Computed values

r²SCAN predicts that O vacancy with added F near the amorphous La$_2$O$_3$/amorphous SiO$_2$ interface (a-SiO$_2$ side of interface 1, d = 0.3 Å) (remark: one site in one model; a metastable level in HSE06; the glass itself may hold the carrier; the same calculation in HSE06 missed its lab check) has a (+1/0) charge transition level above the VBM of amorphous La$_2$O$_3$ of 3.73 eV.